First-principles data

Compound  Space group  System  Functional  Remark  VBM depth below vacuum [eV]
CuS2Y  Pnma  (001) slab, terminated by Cu over a half-occupied layer of S and 2 Y, from the bulk band edges  r2SCAN meta-GGA  -  5.52
Ba3SiO  Imma  (121) surface, ending in 2 Ba over Ba, from the bulk band edges  HSE06 hybrid DFT  The ionisation energy lies outside the usual range, so it may be wrong  1.52
FLiN8Si4Sr4  P4nc  (100) slab, terminated by SrSi over N, from the bulk band edges  HSE06 hybrid DFT  -  3.36
SrTi(BO3)2  R-3  (0001) surface, ending in half a plane of Sr over BO3, from the bulk band edges  HSE06 hybrid DFT  -  5.65
GaH4Na  Cmcm  (010) slab, terminated by 2 H over NaGa, from the bulk band edges  HSE06 hybrid DFT  -  7.37
AlNbO8Sr4  P21/c  (102) slab, terminated by O over Nb, from the bulk band edges  HSE06 hybrid DFT  -  6.21
BiO3Sc  C2/c  (110) slab, terminated by a half-occupied layer of Sc over O, from the bulk band edges  r2SCAN meta-GGA  -  5.37
LiGeTaO5  C2/c  (110) surface, ending in Ge over LiO2, from the bulk band edges  HSE06 hybrid DFT  -  8.44
AlH4Na  I41/a  (112) slab, terminated by H over H, from the bulk band edges  r2SCAN meta-GGA  -  6.97
Bi6MgNb3O18  P1  (100) slab, terminated by O over Bi, O and NbO2, from the bulk band edges  HSE06 hybrid DFT  -  7.10
CaO4Y2  Fd-3m  (111) slab, terminated by a half-occupied layer of Y over Ca, from the bulk band edges  HSE06 hybrid DFT  -  4.07
C28H26Mn2N4O10  P-1  (110) slab, terminated by H over MnCH, from the bulk band edges  HSE06 hybrid DFT  -  6.28
HgTe2Zn  I-42d  (001) slab, terminated by Zn (out of HgZn) over 2 Te, from the bulk band edges  r²SCAN+rVV10  -  5.05
AgP2S6V  P2/c  (110) slab, terminated by a half-occupied layer of S over S, Ag, P, a half-occupied layer of S and S, from the bulk band edges  r²SCAN+rVV10  -  5.98
Cr7(PO4)6  P-1  (010) surface, ending in O (out of CrO3) over CrO2 (out of CrO3) and P, from the bulk band edges  r²SCAN+U  -  4.72
GaIn3N4  Cm  (11-1) slab, terminated by InGaN2 over In2N2, from the bulk band edges  HSE06 hybrid DFT  -  6.13
trirutile MgO6Ta2  -  (101) slab, terminated by O over a half-occupied layer of Mg and O, from the bulk band edges  HSE06 hybrid DFT  -  7.64
Zn2Si2As3P  C2  (11-1) surface, ending in ZnSiAsP over SiAs, from the bulk band edges  HSE06 hybrid DFT  -  5.53
BiCa2  I4/mmm  (101) slab, terminated by Ca over Ca and Bi, from the bulk band edges  r²SCAN+rVV10  -  2.87
Wadsley–Roth Nb9O25V  -  (120) slab, terminated by O over O, O and O, from the bulk band edges  r2SCAN meta-GGA  -  7.98
In3PS3  Pmn21  (010) slab, terminated by InS over S, InS and InP, from the bulk band edges  HSE06 hybrid DFT  -  7.00
Bi3SbSe3  P21/m  (001) slab, terminated by SbSe over 2 Bi, from the bulk band edges  r²SCAN+rVV10  -  4.88
AsF6K  R-3  (14-50) slab, terminated by F over F, F and KAs, from the bulk band edges  HSE06 hybrid DFT  -  11.46
La2HfVN5  Cmc21  (100) surface, ending in La2HfVN5 over La2HfVN5, from the bulk band edges  HSE06 hybrid DFT  -  3.88
inverse perovskite Ca3OSn  -  (210) slab, terminated by CaSn over Ca2O, from the bulk band edges  r2SCAN meta-GGA  -  3.10
BMg3N3  P4/mmm  (110) slab, terminated by BMg3N3 over BMg3N3, from the bulk band edges  HSE06 hybrid DFT  -  3.90
LaOSbZn  P4/nmm  (102) slab, terminated by ZnO over Sb, from the bulk band edges  r2SCAN meta-GGA  -  3.67
LiNb13O33  C2/m  (001) slab, terminated by a half-occupied layer of LiO2 over Nb, from the bulk band edges  r2SCAN meta-GGA  -  4.99
Ag3SSe3V  R3m  (0001) slab, terminated by 3 Ag over S, from the bulk band edges  HSE06 hybrid DFT  -  6.53
Ir2O12Y5  C2/m  (001) slab, terminated by Y over 2 O, from the bulk band edges  r2SCAN meta-GGA  -  1.90
Bi2Pt4Sb2Ti3  I-42m  (101) slab, terminated by Pt over Sb, from the bulk band edges  r2SCAN meta-GGA  -  4.65
β-AlF6Na3  Immm  (001) slab, terminated by NaF over NaAlF4, from the bulk band edges  r2SCAN meta-GGA  -  7.87